r2SCAN meta-GGA run on tetragonal double perovskite Sr₂GaSbO₆ finished: specific heat (300 K) = 0.441 J/(g K)
r2SCAN meta-GGA run on Al₅C₃N (P6₃/mmc) finished: specific heat (300 K) = 0.802 J/(g K)
r2SCAN meta-GGA run on Ba2In2O5 (Ima2) finished: specific heat (300 K) = 0.335 J/(g K)
r2SCAN meta-GGA run on loellingite FeAs₂ finished: specific heat (300 K) = 0.331 J/(g K)